First-principles data

[revPBE] HfZrSnSe₆ (space group P3m1): mean electron effective mass = 0.43 m_e
[DFT-PBE] antiperovskite Cr₃GaN (space group Pm3̄m), -1.5% uniaxial strain along [111]: density of states within about 0.2 eV of the Fermi level = 1.037 states/eV per atom, energy relative to the unstrained cell = 1.778 meV/atom, uniaxial stress, positive in tension = -3.420 GPa
[DFT (LDA)] SrZn2PAs (space group P3m1): volume = 20.1 Å³/atom
[DFT-PBE] Co₅Ag₆Au (space group P3m1), on the lattice of Co5Ag6Cu: density of states within about 0.4 eV of the Fermi level = 0.769 states/eV per atom, spin polarisation near the Fermi level = -61.79 %, largest spin moment on one atom = 1.850 μB